First-principles data

When the (1 1 0) surface plane of Ac₂AgIn (Fm3̄m) is calculated with r²SCAN+rVV10, the surface energy σ is 0.86 J/m2.
We ran r²SCAN on the (1 0 1̄) surface plane of delta-B₃LaO₆ and found that its surface energy σ is 1.06 J/m2.
We ran r²SCAN on the (3 1 1) surface plane of B₁₂Ho (Fm3̄m) and found that its surface energy σ is 3.05 J/m2.
When the (2 0 1) surface plane of C₂H₆B₂F₂ (P1̄) is calculated with r²SCAN+D4, the surface energy σ is 0.11 J/m2.
When the (01-12) surface of rhombohedral BiFeO3 (R3c) is calculated with r²SCAN+U, the surface energy σ is 0.72 J/m2.
When the (1 1 0) surface plane of Ca₃Ga₂O₁₂Si₃ garnet is calculated with r²SCAN (remark: may be polar), the surface energy σ is 1.98 J/m2.
When the (0 1 0) surface plane of Ca₅RhSm₂ (Cmcm) (another cut of the same face) is calculated with PBEsol, the surface energy σ is 0.51 J/m2.
When the (1 1 0) surface plane of AuIn₃Li₂Pt₂Zr₃ (I4̄m2) is calculated with r²SCAN, the surface energy σ is 1.75 J/m2.